Calculations on HLaTe [P-6m2] with r2SCAN meta-GGA yield an E_f of -1.49 eV atom⁻¹.
With r2SCAN+rVV10, we obtain for LiCr(CN2)2 [C2/c] a net magnetization of 0.00 μB/atom.
With r2SCAN meta-GGA, we obtain for H8Rh3 [I4/mmm] an atomic volume of 6.7 A^3/atom.
With r2SCAN meta-GGA, we obtain for Ca2NiFeO6 [P21/c] a ρ of 4.72 g/cm^3, a cohesion energy of 5.13 eV atom⁻¹ and a total density of states (TDOS) at E_F of 0.16 per eV per atom.
Calculations on RbS4TaTl2 [I-42m] with r2SCAN meta-GGA yield an atomic volume of 30.2 A^3/atom.
With r2SCAN meta-GGA, we obtain for Au3Mn4Y [P4/mmm] a net magnetization of 0.00 μB/atom.
With r2SCAN meta-GGA, we obtain for AuBa2CuO2 [R-3m] a net magnetization of 0.00 μB/atom.
With r2SCAN meta-GGA, we obtain for Mg2NiPb3Sc3 [P63/mcm] an atomic volume of 22.2 A^3/atom.
Calculations on stannite Cu2GeHgS4 [I-42m] with GGA-PBE yield a computed bandgap of 0.00 eV. When Cu2GeHgS4 (high-temperature orthorhombic, Pmn21) is measured, the band gap is 1.6 eV.
With r2SCAN+rVV10, we obtain for CoCuH2O4 [Pmc21] a modulus of rigidity of 87 GPa and a Young's modulus of 217 GPa.
Calculations on BaSbSnZn2 [P4/nmm] with r2SCAN meta-GGA yield a modulus of rigidity of 18 GPa and a Young's modulus of 48 GPa.
With r2SCAN meta-GGA, we obtain for Eu3Li4Sb4 [Immm] an incompressibility of 39 GPa.
With r2SCAN meta-GGA, we obtain for Rh2O3 (rhodium sesquioxide) [Fddd] a ρ of 7.20 g/cm^3, a formation energy with respect to competing phases of 167 meV atom⁻¹ and a cohesion energy of 4.61 eV atom⁻¹. Experiment gives Rh2O3 (phase not stated) a density of 8.2 g/cm³ (described as amorphous powder).
Calculations on Tl2HfI6 [P-3] with r2SCAN+rVV10 yield an E_f of -0.90 eV atom⁻¹.
With r2SCAN meta-GGA, we obtain for CoSO4·H2O [C2/c] a ρ of 3.26 g/cm^3, a formation energy with respect to competing phases of -25 meV atom⁻¹ and a cohesion energy of 4.27 eV atom⁻¹. As measured, it has a density of 3.075 g/cm³.
Calculations on Hf2O9Ta2 [P-1] with r2SCAN meta-GGA yield a computed bandgap of 3.45 eV.
With r2SCAN meta-GGA, we obtain for As3CdLa4Pt2 [P3m1] a ρ of 8.07 g/cm^3, a formation energy with respect to competing phases of 114 meV atom⁻¹, a cohesion energy of 5.03 eV atom⁻¹ and a total density of states (TDOS) at E_F of 0.51 per eV per atom.
With r2SCAN meta-GGA, we obtain for As2NaSi2 [C2/m] an incompressibility of 45 GPa.
With DD-r2SCANH with spin-orbit coupling, we obtain for F6PaRb [Cmme] a DD-r2SCANH minimum direct gap minus fundamental gap of 0.00 eV.
Calculations on Be2Ni2Si [P-4c2] with r2SCAN meta-GGA yield a net magnetization of 0.00 μB/atom.
Calculations on ReRhZr2 [Pm-3m] with r2SCAN meta-GGA yield an atomic volume of 17.7 A^3/atom.
With r2SCAN meta-GGA, we obtain for K2BeSiS4 [C2] a ρ of 2.07 g/cm^3, a formation energy with respect to competing phases of 11 meV atom⁻¹ and a cohesion energy of 4.02 eV atom⁻¹.
With G₀W₀@r2SCAN, we obtain for Li2SiF6 (lithium fluorosilicate) [P312] (start: r²SCAN) a smallest vertical quasi-particle gap at the G₀W₀ level with an r²SCAN reference of 14.28 eV and a lowest direct bandgap relative to the fundamental bandgap (one-shot GW from r2SCAN) of 0.12 eV.
Calculations on CoF4Li [P21/c] with r2SCAN+rVV10 yield a ρ of 3.76 g/cm^3 and a cohesion energy of 4.25 eV atom⁻¹.
With r2SCANh, we obtain for orthorhombic lithium superoxide a net magnetization of 0.00 μB/atom.
Calculations on CdI2-type cobalt dioxide (double counting: following, kelvin: 600) with PBEsol+DMFT at 600 K, paramagnetic yield a gap in the paramagnetic DMFT spectral function of 0.0 eV, a correlation-induced mass enhancement calculated with DMFT of 1.8, a DMFT electronic specific heat coefficient per formula unit of 16.3 mJ/(mol K²), a largest screened local moment along one axis from paramagnetic DMFT of 0.6 Bohr magnetons and a largest equal-time local moment along one axis in DMFT of 1.56 Bohr magnetons.
Calculations on V3Rh [Pm-3n] with r2SCAN meta-GGA yield an E_f of -0.36 eV atom⁻¹.
Calculations on PdGeO3 [Pmma] with HSE06 hybrid DFT yield a computed lowest direct bandgap of 3.07 eV.
Calculations on WB3P5 [P63mc] with r2SCAN meta-GGA yield an incompressibility of 165 GPa.
With GGA-PBE, we obtain for BiCdLaO [P4/nmm] an E_f of -1.63 eV atom⁻¹.
With PBE+D3, we obtain for C7H5N3S2 [P1] an atomic volume of 13.5 A^3/atom.
Calculations on Bi2Mn2Te5 [P-3m1] with r2SCAN meta-GGA yield a ρ of 6.88 g/cm^3 and a cohesion energy of 2.86 eV atom⁻¹.